WC run on iron diphosphide [Pnnm], in the unit cell of RuP₂ finished: electron band mass = 1.67 m₀
GGA-PBEsol run on SrMoS₄ [I4₁/a] finished: electron band mass = 0.86 m₀
r²SCAN run on potassium calcium fluoride [Pm-3m] finished: electron band mass = 0.56 m₀
GGA-PBE run on antifluorite lithium telluride [Fm-3m] finished: electron band mass = 0.36 m₀
GGA-PBE run on TaInN2 [P3m1] (remark: doubtful: the gap is so narrow that the bands may be inverted) finished: electron band mass = 0.29 m₀
GGA-PBEsol run on Pb₃CdS₄ [R-3m] (remark: doubtful) finished: electron band mass = 0.24 m₀
LDA run on InAl₂Sb₃ [I-4m2] finished: electron band mass = 0.05 m₀
GFN1-xTB (tight binding) run on zinc blende cuprous chloride [F-43m] finished: electron band mass = 0.41 m₀ [lab value: electron mass 0.42 m_e (zinc blende)]
GGA-PBEsol run on zinc-blende ZnS [F-43m], at 4.5 GPa finished: electron band mass = 0.18 m₀ [lab value: ZnS (cubic, F-43m) at ambient pressure: electron mass 0.34 m_e]
LDA run on BN [F-43m], +2% biaxial strain in the (001) plane, other dimensions held finished: electron band mass = 0.39 m₀
PBE+D3(BJ) run on potassium magnesium hydride [Pm-3m], uniaxially strained by -2.25% along [111] finished: electron band mass = 0.36 m₀
GLLB-SC run on half-Heusler HfPtGe [F-43m] finished: electron band mass = 0.85 m₀
SCAN run on zinc blende cadmium sulphide, at 2 GPa finished: electron band mass = 0.15 m₀ [lab value: CdS (P63mc) at ambient pressure: electron mass 0.2 m_e (300 K)]
TPSS run on sodium hexafluoroantimonate(V) [Fm-3m], uniaxially strained by +1.5% along [111] finished: electron band mass = 0.97 m₀
LDA run on ordered Sc₀.₅Al₀.₅N [P3m1], in the unit cell of GaAlN₂ finished: electron band mass = 0.72 m₀
GGA-PBEsol run on GaAl3Sb4 [P3m1] finished: electron band mass = 0.07 m₀
LDA run on B1 barium telluride, uniaxially strained by +1.5% along [110] (remark: doubtful) finished: electron band mass = 0.29 m₀
GGA-PBE run on rock-salt SrTe [Fm-3m], at 1 GPa finished: electron band mass = 0.35 m₀
GGA-PBEsol run on MgS₂ [Pa-3] finished: electron band mass = 0.70 m₀
r²SCAN run on rock salt magnesium selenide [Fm-3m] finished: electron band mass = 0.30 m₀
rev-vdW-DF2 run on KLiTe [P4/nmm] finished: electron band mass = 0.24 m₀
PBEsol+D3(BJ) run on CdI2-type ZnH₂O₂ finished: electron band mass = 0.36 m₀
r²SCAN run on GaAlP2 [P-4m2] (remark: doubtful) finished: electron band mass = 0.42 m₀
GFN1-xTB (tight binding) run on GeSi3 [P3m1], +1.6% biaxial strain in the (0001) plane, other dimensions held finished: electron band mass = 0.31 m₀